First-principles data

Crystal  Case  Functional  Remark  Result
reaction Ir(MeCp)(cod)* → Ir(MeCp)* + cod* on Ir(211) precovered with 7.7 CO per nm²  1.82 nm² cell, cod: 1,5-cyclooctadiene  r2SCAN+rVV10//rev-vdW-DF2  the same calculation in rev-vdW-DF2 missed its lab check on clean surfaces' barriers; a lower path may have been missed; DFT didn't follow the whole path  transition-state energy relative to the adsorbed reactant 1.29 eV; apparent activation energy relative to the gas-phase reactant -0.57 eV
reaction CH3OH* → CH3* + OH* on Ru(0001) precovered with 1.3 dmbd per nm²  1.59 nm² cell, dmbd: 2,3-dimethylbutadiene  r2SCAN+rVV10//rev-vdW-DF2  the same calculation in rev-vdW-DF2 missed its lab check on clean surfaces' barriers; only an estimate, as no saddle converged  transition-state energy relative to the adsorbed reactant 1.23 eV; reverse barrier height, Eb,rev, from products at infinite separation on the surface 2.21 eV; apparent activation energy relative to the gas-phase reactant 0.45 eV
reaction MoO2(acac)2* → MoO2(CH3C(O)CC(CH3)O)(acac)* + H* on Mo(110) precovered with 4.6 H per nm²  1.75 nm² cell, acac: acetylacetonate  rev-vdW-DF2  this method missed its lab check on clean surfaces' barriers; an adsorbed state may be short-lived  transition-state energy relative to the adsorbed reactant 0.70 eV
BH2OC(CH3)(CHC(CH3)(O))(a) → BHOC(CH3)(CHC(CH3)(O))(a) + H(a) on rhodium(100)  -  RPBE//rev-vdW-DF2  a lower, chelated state may have been missed  transition-state energy relative to the adsorbed reactant 0.34 eV
reaction Al(N(CH3)2)3* → Al(N(CH3)2)2* + N(CH3)2* on Al-terminated RuAl(100) precovered with 1.9 tmm per nm²  1.61 nm² cell, tmm: trimethylenemethane  RPBE//rev-vdW-DF2  the reactant is unbound in this method, so this means little  transition-state energy relative to the adsorbed reactant 0.62 eV